cubic PdMo16W15 [F-43m, No. 216] by r²SCAN => ΔEf 0.03 eV atom⁻¹
orthorhombic PtU [Cmcm, No. 63], (111) surface by r²SCAN => work function φ 3.28 eV
orthorhombic As4S4F6 [Pbcm, No. 57] by r2SCAN+rVV10 => total magnetic moment per atom 0.00 μB/atom
YZrGa [P63/mmc] by r²SCAN => V/N 22.9 Å³ per atom